Simulation summary

## Ru (P63/mmc), Co impurity on the (0001) surface, unreconstructed vicinal (01-19) surface with alternating A and B steps, mean terrace width 10.5 Å, close-packed B step (triangular microfacet), Co adatom at a terrace hcp site, one Co per 8.1 Å of step length
LDA on rescaled PBEsol geometries results
Co site moment, m(Co): 1.3 μB

## Cu (Fm-3m), substitutional Co-P pair (both on Cu sites), supercell of 108 sites, pair distance 4.38 Å, ideal sites 4.37 Å apart, 2 shared host neighbours
r2SCAN meta-GGA results
remark: a lower filling of the d orbitals may be missing
Co site moment, m(Co): 1.87 μB
P site moment, m(P): 0.00 μB

## RhSi (Pnma), Co migration by the vacancy mechanism, on Rh's site, paired with a vacancy of Rh, axes b < a < c
RPBE on r2SCAN geometries results
magnetic moment of the cobalt atom in the minimum-energy configuration: 0.67 μB

## AuAl2 (Fm-3m), Co migration by the vacancy mechanism, on Al's site, paired with a vacancy of Al
PBEsol on r2SCAN geometries results
local magnetic moment on Co in the transition state: 0 μB

## Ir (Fm-3m), Co impurity on the (111) surface, vicinal (332) face without reconstruction, 12.5 Å terraces separated by close-packed B ledges (triangular microfacets), one Co solute per 8.1 Å of ledge, replacing an outermost-layer Ir atom at the centre of the terrace
RPBE on rescaled PBEsol geometries results
Co site moment, m(Co): 1.7 μB